DFT results

formula	symmetry	case	method	remark	result
pristine monoclinic ZrO2(-111)	-	Si atom (in C3H9Si; bonded to 3 C, and to O of the surface) of reacted SiMe3F (split into C3H9Si (on O) and F (on Zr)), adsorption density 0.75 nm⁻²	r2SCAN ΔSCF on r2SCAN+rVV10 geometries	not checked against measurements; other products may be lower	core-level Si 2p3/2 binding-energy shift (relative to Si bonded to F and 3 C in gaseous SiMe3F) -1.11 eV; initial-state part of the Si 2p3/2 shift (relative to Si bonded to F and 3 C in gaseous SiMe3F) 0.26 eV; final-state (screening) part of the Si 2p3/2 shift (relative to Si bonded to F and 3 C in gaseous SiMe3F) -1.37 eV
ferroelectric Pca2_1 Hf0.5Zr0.5O2(001) film sandwiched between Mo(110) electrodes under short-circuit conditions	-	8 cation planes thick, ordered alloy, bcc Mo strained to fit the film, abrupt single-domain model, polarization counted from cubic fluorite, with 1/2 O removed for each outermost cation at its top interface, polarized toward the top interface	PBEsol with a finer k-mesh on r2SCAN+rVV10 geometries	the same calculation in HSE06 missed its lab check	Φ_n (P pointing toward the interface) 0.87 eV
Al(111)-supported Pd2 cluster	-	lowest-energy structure found, unreacted with the surface	PBEsol	the same calculation in r2SCAN+rVV10 missed its lab check	per-atom dissociation energy of the supported cluster into isolated adatoms 0.09 eV; detachment energy of one atom to an isolated adatom 0.18 eV; energy per metal atom referenced to the bulk phase of the metal -0.32 eV; E_b = (E_slab + n E_atom − E_cluster/slab)/n 4.77 eV
Si	Fd-3m, #227	Zr interstitial at the 90° Shockley partial dislocation, Burgers vector 1/6⟨112⟩, line along ⟨110⟩, glide plane (111), core structure: glide set, with the double-period reconstruction, one defect per 15.4 Å of line	HSE06 on r2SCAN geometries	the same calculation in r2SCAN missed its lab check	defect–dislocation interaction energy, attraction counted as positive, Fermi energy 0.09 eV above the valence band edge 0.97 eV; defect–dislocation interaction energy, attraction counted as positive, Fermi energy 0.97 eV above the valence band edge 1.23 eV